Simulation summary

When the Na–Si pair (neutral atoms, isolated) (lowest electronic state found, head-on collision, by centre-of-mass energy) is calculated with scalar-relativistic LDA (remark: not checked against measurements), the distance of closest approach r0 at E = 1 eV is 1.851 Å, the distance of closest approach r0 at E = 3 eV is 1.682 Å, the distance of closest approach r0 at E = 10 eV is 1.365 Å, the distance of closest approach r0 at E = 30 eV is 1.051 Å, the distance of closest approach r0 at E = 100 eV is 0.785 Å and the distance of closest approach r0 at E = 300 eV is 0.578 Å.
When the C–Mg pair (neutral atoms, isolated) (lowest electronic state found, head-on collision, by centre-of-mass energy) is calculated with scalar-relativistic ωB97M-V (remark: not checked against measurements), the distance of closest approach r0 at E = 1 eV is 1.582 Å, the distance of closest approach r0 at E = 3 eV is 1.468 Å, the distance of closest approach r0 at E = 10 eV is 1.242 Å, the distance of closest approach r0 at E = 30 eV is 0.933 Å, the distance of closest approach r0 at E = 100 eV is 0.645 Å and the distance of closest approach r0 at E = 300 eV is 0.4487 Å.
We ran scalar-relativistic ωB97M-V on the Li–Sr pair (neutral atoms, isolated) (lowest electronic state found, head-on collision, by centre-of-mass energy) (remark: not checked against measurements) and found that its distance of closest approach r0 at E = 1 eV is 2.464 Å, its distance of closest approach r0 at E = 3 eV is 1.905 Å, its distance of closest approach r0 at E = 10 eV is 1.384 Å, its distance of closest approach r0 at E = 30 eV is 1.055 Å, its distance of closest approach r0 at E = 100 eV is 0.730 Å and its distance of closest approach r0 at E = 300 eV is 0.4994 Å.
When the B–Zr pair (neutral atoms, isolated) (lowest electronic state found, head-on collision, by centre-of-mass energy) is calculated with scalar-relativistic MP2 (remark: not checked against measurements), the distance of closest approach r0 at E = 1 eV is 1.460 Å, the distance of closest approach r0 at E = 3 eV is 1.384 Å, the distance of closest approach r0 at E = 10 eV is 1.228 Å, the distance of closest approach r0 at E = 30 eV is 1.033 Å, the distance of closest approach r0 at E = 100 eV is 0.797 Å and the distance of closest approach r0 at E = 300 eV is 0.577 Å.